First-principles data

| crystal | symmetry | case | theory | remark | result |
|---|---|---|---|---|---|
| intermetallic MnV5Cr2 | I4/mmm, no. 139 | - | PBEsol | - | ΔEf -0.13 eV per atom |
| LaPdGa | P-6m2 | - | PET-OMAD-S (machine-learned potential) | doubtful: it relaxed to a cell whose proportions differ from the given one's by over 8% | ΔEf -0.84 eV per atom |
| intermetallic Rh2VAl | Fm-3m, no. 225 | - | PET-OMat-S (machine-learned potential) | without LO-TO splitting | ω_max(Γ) 294 cm-1 |
| intermetallic HfRhAgSn | F-43m, no. 216 | - | HISS | - | lowest zone-center optical phonon frequency (negative if imaginary) 103.7 cm-1 |
| niobium tungsten molybdenum sulfide NbWMoS6 | P3m1, no. 156 | - | LDA | - | density of states within about 0.2 eV of the Fermi energy 0.283 states/eV per atom |
| intermetallic MnFe6 | C2/m, no. 12 | - | HSE06 | not the ground state; doubtful: it relaxed to a cell whose proportions differ from the given one's by over 8% | density of states within about 0.2 eV of the Fermi energy 0.390 states/eV per atom; electron spin polarization in an energy window around EF -45.84 %; maximum spin magnetic moment on a single atom 3.972 μB |
| Mn3B4 | Immm | -2.4% biaxial strain in the (100) plane | PBEsol | - | maximum first-shell B–neighbour separation r_max 1.726 Å; ε⊥ (normal to the (100) plane) 2.070 % |
| Pb3ZrNb2O9 | Cm | - | r2SCAN | - | mean radius of the first coordination shell around the niobium site 2.029 Å |